Calculated properties

| Crystal | Symmetry | Case | Functional | Result |
|---|---|---|---|---|
| NiAuIn2 | P-3m1, #164 | - | GGA-PBEsol | density of states within about 0.2 eV of the Fermi level 0.419 states/eV per atom; mean Fermi velocity 8.625 10⁵ m/s |
| CoPt2Ni | R-3m, #166 | (11-20) slab, slab thickness = 8.0 Å | HISS | computed band gap 0.0 eV |
| NaP | P212121, #19 | - | HSE | computed band gap 1.6 eV |
| Hf2TaZr3GaBi2 | Amm2, #38 | - | HSE | computed band gap 0.0 eV |